Crystal	Space group	Case	Method	Remark	Result
tetragonal ordered W0.5Mo0.5	No. 129	(100) facet, 4.4 Å film	HSE06	doubtful	density of states within about 0.2 eV of the Fermi level 0.704 states/eV per atom
tetragonal Fe4P2Sc	No. 136	(001) facet, 3.5 Å film	HSE06	doubtful: it includes the strain energy of another functional's geometry	surface energy 1.41 J/m2
trigonal Al5As4InP2	No. 156	neutral In monovacancy, 48-atom cell	PBEsol	-	net spin moment of the cell 0.993 μB; largest spin moment on one atom 0.171 μB
triclinic Ag5In2Sn2	No. 2	(010) facet, 10.1 Å film	PBEsol+D3+SOC	doubtful	density of states within about 0.2 eV of the Fermi level 0.275 states/eV per atom
monoclinic AsS5Sc6	No. 12	-	r2SCAN+rVV10	doubtful: it includes the strain energy of another functional's geometry	formation energy -2.14 eV/atom
monoclinic K2Li2Te4Zr	No. 5	Y-for-Zr substitution, 1 in 4	MACE-MPA-0 (machine-learned potential)	-	substitution energy -0.18 eV
triclinic AuNi8PdSn2	No. 2	-	r2SCAN	-	mean distance from Pd to its 12 nearest neighbours 2.624 Å
monoclinic Hf2S4Te2Zr	No. 12	-	HSE06+D3	-	calculated smallest direct gap 0.786 eV
NaBa3Ta2O9	P-3m1	F substituting for O (next to 2 Ta), 1 in 18	HSE06	-	substitution energy -4.11 eV
monoclinic BBrMg2N2	No. 15	(001) facet, 12.2 Å film	HSE12s	-	calculated smallest direct gap 4.356 eV
hexagonal CoLaNi	No. 187	neutral H in an interstitial position, 24-atom cell, from the pure elements	AM05	doubtful: it includes the strain energy of another functional's geometry	formation energy -0.38 eV
Mo3VTeSSe6	Pm	-	r2SCAN-L	doubtful: it includes the strain energy of another functional's geometry	energy of mixing from Mo3VS2Se6 and Mo3VTe2Se6 in the Pm structure -8.376 meV/atom
orthorhombic B4Ta3	No. 71	Ru-for-Ta substitution (7-fold site), 1 in 15	HISS	-	density of states within about 0.4 eV of the Fermi level 0.231 states/eV per atom
triclinic Cd3S3TeZn	No. 1	Sb-for-Cd substitution (site 2 of 6), 1 in 12	r2SCAN	-	lattice constant a 4.169 Å; lattice constant b 9.391 Å; lattice constant c 11.22 Å; mean distance from the doped site to its 4 nearest neighbours 2.870 Å; change in volume per atom 0.881 %
tetragonal NaO2Tl	No. 141	(101) facet, 8.5 Å film	PBEsol	-	surface energy 0.52 J/m2
cubic BRu3Ta	No. 221	-	LDA	-	density of states within about 0.4 eV of the Fermi level 0.316 states/eV per atom